First-principles data

formula, symmetry, case, theory, remark, result
O⁺ loss from the rearranged gas-phase As(O)H⁺ ion to give AsH, -, -, ωB97M-V//ωB97X-D3(BJ), not checked against measurements, ΔE of dissociation at 0 K 10.30 eV
a-In–Ga–Zn–O with cation ratio In:Ga:Zn = 10:1:1, -, "In atom (bonded to 4 O; 3.67 Å from the defect) at an O vacancy holding one H (charge -1; as H on metal; the missing O was bonded to 4 In; nearest metals In at 1.7 Å, In at 1.9 Å, In at 2.2 Å, In at 3.1 Å and In at 3.7 Å)", DFT (r2SCAN), "not checked against measurements; a learned potential made the glass; it may ionize in a larger cell; metals trap two of the electrons, and in HSE06 such forms are almost never as stable as charge +1; without the cell's charged background, about 0.2 eV higher per unit of positive charge; with the core hole its sign may differ", "In 1s BE shift (initial state only) vs. mean In BE of the defect-free film 0.15 eV; In 1s binding energy shift in the initial-state approximation, relative to the same atom without the defect 0.10 eV"
gas-phase dipolar dissociation e⁻ + CF₃OCH₃ → CF₃O⁻ + CH₃⁺ + e⁻, -, parent molecule: methyl trifluoromethyl ether, CCSD(T)//ωB97X-D3(BJ), not checked against measurements, thermochemical reaction threshold ΔE(0 K) 9.45 eV
α-Ga2O3, R-3c, "Si on Ga's site, charge +1, no free-carrier scattering, 1e20 defects/cm³", r2SCAN + T-matrix and Boltzmann transport, this method missed its lab check on dopants that give free carriers; the defect's scattering is probably a little low, "average phonon-defect relaxation rate 1/τ at 1.5 THz, force-constant change only 0.35 ns⁻¹; average phonon-defect relaxation rate 1/τ at 2 THz, force-constant change only 1.7 ns⁻¹; average phonon-defect relaxation rate 1/τ at 3 THz, force-constant change only 25 ns⁻¹; average phonon-defect relaxation rate 1/τ at 4 THz, force-constant change only 53 ns⁻¹; average phonon-defect relaxation rate 1/τ at 6 THz, force-constant change only 28 ns⁻¹; average phonon-defect relaxation rate 1/τ at 8 THz, force-constant change only 55 ns⁻¹"
elementary step NH₃(ad) → NH₂(ad) + H(ad) on acac-modified Ir(111) (ligand density 1.9 nm⁻²), -, "1.61 nm² cell, acac: acetylacetonate", harmonic transition-state theory on optB88-vdW//rev-vdW-DF2, the same calculation in rev-vdW-DF2 missed its lab check on clean surfaces' barriers; any barrier to entering the layer is left out, "log₁₀ of the reaction probability per gas-surface collision at 300 °C, without blocking by the layer -2.0"
CuAu-ordered Ga₀.₅Al₀.₅As, -, "Ru dopant on a Ga site (Ru_Ga), chemically ordered alloy", hybrid DFT (HSE06), less sure for a partly filled d or f shell; a charge may not be stable, (2-/1-) double acceptor level above the valence band 1.68 eV; (2-/1-) double acceptor level below the conduction band 0.16 eV
Pb/Ta(110) surface alloy with 0.25 ML Pb in the top layer, -, -, r2SCAN+rVV10, the added element's arrangement is assumed, εd − EF of surface-layer Ta 1.12 eV
(101) surface of α-cristobalite SiO₂ with a single-silanol density of 4.9 nm⁻², -, "N atom (in a molecule with no bond to the surface; bonded to H and 2 C; accepting an H bond from O) of intact adsorbed HNMe2, at a coverage of 0.61/nm²", r2SCAN ΔSCF on r2SCAN+rVV10 geometries, "its lab check passed, but had no case like this", "EB(N 1s) (adsorbate-free surface E_vac = 0, calibrated to one experimental line) 405.21 eV"
gaseous Nb(NMe2), -, name: (dimethylamido)niobium, ωB97M-V without VV10//ωB97X-D3(BJ), -, permanent dipole moment 0.01 D
"hydroxylated α-Al2O3(0001), with 15.3 bridging OH per nm²", -, "band of the Al-O stretch of OH bonded to two Al (the lower in wavenumber of 2 such; 2 modes per cell) at the reacting site after the step O-H* + MoOCl4 → O-MoOCl3* + HCl, 1.4 nm² cell", DFT (PBEsol), "such values missed their lab check in r2SCAN+rVV10; the product may have lower forms; less sure, as it couples to atoms that were held", intensity-weighted average harmonic wavenumber 660 cm-1
zincite (zinc(II) oxide), -, "Mn dopant on a Zn site (Mn_Zn), charge +2, spin 3/2, about Cs symmetry, nucleus: Zn with 4 O at 1.93 to 2.13 Å, 3.32 Å from the atom with the most spin, mean of 2 alike", r2SCAN on HSE06 geometries, the isotropic part lacks core polarization, isotropic hyperfine coupling constant of ⁶⁷Zn 2.87 MHz; axial hyperfine parameter b(⁶⁷Zn) (where A∥ = a + 2b) 0.23 MHz
displacement of H₂O from neutral [GaCl₃(H₂O)] by Cl⁻ in water to give the [GaCl₄]⁻ anion, -, -, ωB97M-V/SMD//B3LYP-D4 with 12 explicit outer waters plus a DLPNO-CCSD(T) correction found without them, the same calculation in ωB97M-V/SMD missed its lab check; the method's mean absolute error on like measurements is 2.3 log units, common logarithm of the equilibrium binding constant at 25 °C -2.0
6H-AlCaSi, P6₃/mmc, geometry optimized at the r²SCAN level, PBEsol + Boltzmann transport with a constant mean free path, not checked against measurements, "orbital MR (B ⊥ I, Bλ = 100 T nm, three-axis average) 1.4 %; orbital MR (B ⊥ I, Bλ = 1000 T nm, three-axis average) 48 %; longitudinal Lorentz-force magnetoresistance Δρ/ρ0 (three-axis mean, B × mean free path = 100 T nm) 0.36 %; longitudinal Lorentz-force magnetoresistance Δρ/ρ0 (three-axis mean, B × mean free path = 1000 T nm) 8.6 %"
hexagonal wurtzite AlN with compensating cation and N vacancies at sublattice site fractions of 4.17% and 4.17% respectively, -, "σ = 0, Al₄₆N₄₆ supercell, monodomain", DFT (r2SCAN), -, "piezoelectric strain constant d33 6.2 pm/V; piezoelectric strain constant d31 -2.4 pm/V; piezoelectric strain constant d15 -2.2 pm/V; substrate-clamped piezoelectric response d33,f along c 4.75 pm/V"
clean Si(001)-2×1, -, "reaction N (adatom) + Si (top layer) → N (top layer) + Si (adatom) (an adatom's exchange into the top layer), 2.36 nm² cell", HSE06-D3(BJ)//r2SCAN+rVV10, not checked against measurements; a bare dimer is flat rather than buckled in some state; its electronic state is in doubt, Ea 1.11 eV; reverse barrier 0.35 eV
diamond cubic Si, Fd-3m, "Mo migration by the interstitial mechanism, path: the lowest for long-range travel, charge 0", hybrid DFT (HSE06), a change of spin could lower the barrier; the same calculation in r2SCAN missed its lab check, "minimum eigenvalue of ΔPij = Pij(saddle) − ⟨Pij(ground state)⟩, averaged over orientations, P being the elastic dipole tensor (positive for expansion) 6.0 eV; middle principal value of the elastic dipole difference between the transition state and the orientational average of the ground state, positive for expansion 9.2 eV; max. principal value of the migration dipole tensor, transition state minus orientational average of the ground state (> 0 for expansion) 12.4 eV"